First-principles data

formula & symmetry & theory & result \\
\hline
C5H5NTe3 & #2 & HSE06+D3(BJ) & calculated electronic band gap 0.65 eV \\
MgCu2-type NpNi2 & - & DFT (LDA) & N(E) within ~0.2 eV of E_F 2.141 states/eV per atom; electron spin polarization in an energy window around E_F 59.10 %; largest atomic spin magnetic moment 2.950 Bohr magnetons \\